Simulation summary

[FeBr(H2O)5]+ in aqueous media, octahedral environment, total spin 2
functional: ωB97M-V/SMD//B3LYP-D4 with no outer waters
Fe–Br Wiberg bond index: 0.34
smallest Fe–O(water) Wiberg bond index (WBI): 0.13
maximum Fe–OH₂ Wiberg bond index: 0.15